VMnN in I41md, (110) surface, 7.0 Å film | PET-OMat-S (machine-learned potential) | γ_surf 2.08 J/m2
L12 Zn3Ti in Pm-3m, No. 221, (111) surface plane, 4.5 Å thick layer | PBEsol | mean nearest-neighbour distance 2.564 Å | geometric slab thickness excluding atomic radii 2.611 Å | shortest interatomic distance 2.561 Å
SnTiSr2O6 in Fm-3m, No. 225 | RPBE (remark: doubtful) | orientationally averaged effective hole mass (harmonic average) 1.138 m0
CdI2-type FeI2, nanosheet, layer count 4 | LDA | DOS near E_F (about ±0.2 eV) 1.299 states/eV per atom | spin polarisation near the Fermi level -95.04 % | maximum site-projected spin moment 3.377 μB
MnBi in P63/mmc, (11-20) surface, 6.2 Å film | CHGNet 0.3.0 (machine-learned potential) | γ_surf 0.50 J/m2
GeTe in Ibam, No. 72, nanosheet, thickness 1 layer | LDA | cleavage energy E_cl 0.13 J/m2
NaLiSb2Se4 in Cm, (010) surface, 8.6 Å film | HSE06@PBE | calculated smallest direct gap 0.750 eV
alpha-Si3N4 in P31c, No. 159, O incorporated on the N sublattice (ON) (site 1 of 4), 1 of 16 replaced | PBEsol | unit-cell parameter a 7.801 Å | unit cell dimension c 5.686 Å | average distance from the impurity site to the 3 nearest atoms 1.898 Å | relative change in volume per atom 1.899 %